First-principles data

Calculations on Cu substituting for Cr in cubic Cr-Rh compound CrRh$_{3}$ (Pm-3m) (1 out of 8) with r²SCAN yield a N(E) within ~0.4 eV of E$_{F}$ of 0.967 states/eV per atom, a spin polarisation in the vicinity of the Fermi level of 21.92 %, a net spin magnetic moment per cell of 11.39 Bohr magnetons and a maximum site-projected spin moment of 2.859 Bohr magnetons. Calculations on tetragonal Pd-Cu-Zn compound PdCuZn$_{2}$ (P4/mmm) with r²SCAN yield a N(E) within ~0.4 eV of E$_{F}$ of 0.316 states/eV per atom. Calculations on Zn substituting for Au (site 1 of 3) in orthorhombic Y-Au-Al compound Y$_{4}$Au$_{3}$Al (Pmm2) (1 out of 12) with GGA-PBEsol yield a N(E) within ~0.4 eV of E$_{F}$ of 0.859 states/eV per atom. Calculations on Se substituting for S in Y8BTe4S3 (R-3m) (1 in 6) with optPBE-vdW yield a N(E) within ~0.4 eV of E$_{F}$ of 0.349 states/eV per atom. With OFR2, we obtain for rhombohedral silver indium selenide (R-3m) a N(E) within ~0.4 eV of E$_{F}$ of 0.331 states/eV per atom. With GGA-PBEsol, we obtain for a neutral Pd-on-Y antisite in Y2TiPd9 (P4/mmm) (24-atom cell) a N(E) within ~0.4 eV of E$_{F}$ of 0.658 states/eV per atom. With SOGGA, we obtain for Al substituting for Ge in W3MoGe2Si6 (C2/m) (25% Al) a N(E) within ~0.4 eV of E$_{F}$ of 0.205 states/eV per atom. With r²SCAN, we obtain for trigonal lithium zinc silicide Li$_{2}$ZnSi (P-3m1) a N(E) within ~0.4 eV of E$_{F}$ of 0.072 states/eV per atom. Calculations on Co substituting for Pt (5-fold site) in tetragonal gadolinium platinum silicide GdPt$_{2}$Si$_{2}$ (P4/nmm) (Co doping level: 25%) with HISS (remark: doubtful: the cells may be in different spin or electronic states, so their differences needn't come from the stated change) yield a N(E) within ~0.4 eV of E$_{F}$ of 0.336 states/eV per atom, a spin polarisation in the vicinity of the Fermi level of 8.84 % and a net spin magnetic moment per cell of 14.8 Bohr magnetons. Calculations on a neutral O interstitial in monoclinic Ni-Ga compound Ni$_{5}$Ga$_{6}$ (C2/m) (33-atom supercell) with r²SCAN yield a N(E) within ~0.4 eV of E$_{F}$ of 0.380 states/eV per atom. Calculations on Ce substituting for Ti in ε-Ti2N (P42/mnm) (25% Ce) with GGA-PBEsol yield a N(E) within ~0.4 eV of E$_{F}$ of 1.185 states/eV per atom. With r²SCAN, we obtain for orthorhombic Sc$_{3}$Ni$_{3}$LiZn$_{2}$Al$_{3}$ (Imm2) a N(E) within ~0.4 eV of E$_{F}$ of 0.478 states/eV per atom, a modulus of rigidity (Hill average) of 54.33 GPa, a Hill Young's modulus E$_{H}$ of 140.0 GPa, a ΔE$_{mix}$ vs. F-43m ScNiZnAl and F-43m ScNiLiAl of -7.741 meV/atom, a VRH Poisson's ratio of 0.289 and a longitudinal wave velocity of the polycrystalline aggregate of 6.026 km s⁻¹.